Calculated properties

With r2SCAN+rVV10, we obtain for the reaction Si-O + H2O → Si-OH + H-O of one molecule with one Si-O bond in borophosphosilicate glass with three B and two P to 14 Si (modelled as Si28B6P4O75) (at one 1.61 Å bond picked as typical, with the attacked Si bonded to 4 O, and the leaving O to 2 Si at an angle of 144° to the bond) (remark: this method missed its lab check on reaction energies; the glass is a bond-switching model) a reaction free energy ΔG (T = 25 °C, p = 1 bar for each gas) of 1.01 eV, a reaction free energy ΔG (T = 400 °C, p = 1 bar for each gas) of 1.66 eV and a reaction free energy ΔG (T = 900 °C, p = 1 bar for each gas) of 2.49 eV.